Simulation summary

(311)-oriented metallic rhodium surface, 9.1 Å thick layer | BLYP | work function 4.4 eV [experiment: Rh (Fm-3m): work function = 5 eV]
MnMgSeTe [Pm], Cu$_{Mn}$ defect, 1/8 substitution | PBEsol (remark: doubtful: the moment doesn't fit the electron count, so bands are partly filled on this k-mesh) | net spin moment of the cell 4.443 μB | largest spin moment on one atom 4.139 μB